- Hf1 O4 Sn1 (I41/amd, tetragonal): r2SCAN+D3(BJ)-ATM E_f -2.59 eV/atom
- As6 Ca3 W2 (I4/mmm, tetragonal): PBEsol E_f -0.39 eV/atom
- Ca2IrGaN (P4/mmm): r2SCAN+SOC E_f -0.64 eV/atom
- O8 Si1 Sn6 (F-43m, cubic): r2SCAN+rVV10 E_f -1.72 eV/atom
- MgScPtRh (F-43m): r2SCAN E_f -1.02 eV/atom
- As3 Ga1 In3 Sb1 (R3m, rhombohedral): GAM E_f -0.14 eV/atom
- Al1 La1 Ni3 Zn1 (P2/m, monoclinic): PBEsol E_f -0.43 eV/atom
- As1 Ga4 N1 P2 (Cm, monoclinic): MACE-MPA-0 (machine-learned potential) E_f -0.30 eV/atom
- Ga1 In1 N6 Y4 (Cm, monoclinic): vdW-DF3-opt2 E_f -1.20 eV/atom
- Ba2SrCdS4 (P2/m): AM05 E_f -1.59 eV/atom
- Ag2 Al2 S3 Se1 (C2, monoclinic): PBEsol E_f -0.71 eV/atom
- Ba1 Cu1 In1 Sn1 (R3m, rhombohedral): SCAN (remark: doubtful: it includes the strain energy of another functional's geometry) E_f -0.42 eV/atom
- V3Pd (Cmmm): MS2 (remark: doubtful: it includes the strain energy of another functional's geometry) E_f -0.13 eV/atom
- C2 Nb2 Ti1 (Immm, orthorhombic): r2SCAN E_f -0.75 eV/atom
- Mn1 Se2 Zn1 (R-3m, rhombohedral): r2SCAN (remark: not the ground state) E_f -0.70 eV/atom
- In1 Sn1 Ti1 (Cmcm, orthorhombic): HSE06 E_f -0.16 eV/atom
- Ga2 N1 Sc6 (Fm-3m, cubic): LDA E_f -0.91 eV/atom
- IrAu3 (I4/mmm): r2SCAN+rVV10 E_f 0.39 eV/atom
- Co2 Cu1 Mn2 Zr1 (Imm2, orthorhombic): AM05 (remark: not the ground state; doubtful: it includes the strain energy of another functional's geometry) E_f -0.07 eV/atom
- Au1 Pt6 Sb1 (Fm-3m, cubic): HSE06 E_f -0.17 eV/atom
- Au1 Cu5 (C2/m, monoclinic): WC (remark: doubtful: it includes the strain energy of another functional's geometry) E_f -0.01 eV/atom
- C2Si3 (Cm): HSE06 E_f 0.56 eV/atom
- C2 Ta1 Zr1 (P4mm, tetragonal): LDA (remark: doubtful: it includes the strain energy of another functional's geometry) E_f -0.82 eV/atom
- Al2 Ga1 Y6 Zn3 (Immm, orthorhombic): PBEsol E_f -0.45 eV/atom